{"formula": "MnZnSe2", "sg": "C2/m", "case": "+2% biaxial strain in the (001) plane, other dimensions held", "xc": "DFT-PBEsol", "⟨d_NN⟩ [Å]": 2.685, "distance from zinc to the closest atom in its first coordination shell [Å]": 2.684, "d_max from Zn to its first coordination shell [Å]": 2.685}
{"formula": "Zr2Se3S3", "case": "sheet, biaxial in-plane strain ε = -2%", "xc": "DFT (LDA)", "⟨d_NN⟩ [Å]": 2.405, "vertical height h between the lowest and highest atoms [Å]": 6.326, "distance from selenium to the closest atom in its first coordination shell [Å]": 2.265, "d_max from Se to its first coordination shell [Å]": 2.742}
{"formula": "monoclinic SnPSe3", "sg": "C2/m", "case": "fixed SnPS3 cell", "xc": "rev-vdW-DF2", "⟨d_NN⟩ [Å]": 2.353, "Se-site bond distance averaged over the first neighbor shell [Å]": 2.214}
{"formula": "trigonal K2NaCl3", "sg": "P-3m1", "case": "+2.4% biaxial strain in (0001), no Poisson relaxation", "xc": "DFT-PBE", "⟨d_NN⟩ [Å]": 3.090, "distance from potassium to the closest atom in its first coordination shell [Å]": 3.185, "d_max from K to its first coordination shell [Å]": 3.189}
{"formula": "trigonal WMoN2", "sg": "P-3m1", "case": "+3.6% biaxial strain in (0001), no Poisson relaxation", "xc": "DFT-PBEsol", "⟨d_NN⟩ [Å]": 2.206, "distance from tungsten to the closest atom in its first coordination shell [Å]": 2.202, "d_max from W to its first coordination shell [Å]": 2.202}
{"formula": "trigonal GaAlN2", "sg": "P3m1", "case": "under uniaxial strain of +3% in the [0001] direction, other dimensions fixed", "xc": "DFT-PBEsol", "⟨d_NN⟩ [Å]": 1.929, "distance from nitrogen to the closest atom in its first coordination shell [Å]": 1.918, "d_max from N to its first coordination shell [Å]": 1.997}
{"formula": "orthorhombic ZrTiSi2", "sg": "Pmc21", "case": "under uniaxial strain of +2% in the [001] direction, other dimensions fixed", "xc": "DFT (r2SCAN)", "⟨d_NN⟩ [Å]": 2.551, "distance from titanium to the closest atom in its first coordination shell [Å]": 2.684, "d_max from Ti to its first coordination shell [Å]": 2.857}
{"formula": "WMoTe4", "case": "sheet, -0.8% biaxial strain in its plane", "xc": "DFT-PBE", "⟨d_NN⟩ [Å]": 2.726, "vertical height h between the lowest and highest atoms [Å]": 3.640, "distance from molybdenum to the closest atom in its first coordination shell [Å]": 2.725, "d_max from Mo to its first coordination shell [Å]": 2.727}